At the DFT-r2SCAN level, cleavage through a sheet of B on Ga sites in the (10-10) plane of GaN (P63mc) (wurtzite structure, 1.51 B per nm² or 1 per 4 primitive cells of the plane, neutral cell, cut between atomic planes 1.84 Å apart, with Ga and N outermost on both sides, with B on the relaxed surface after cleaving) (remark: may be a surface state) shows an E_vac − E_HOMO for the surface with B of 5.86 eV.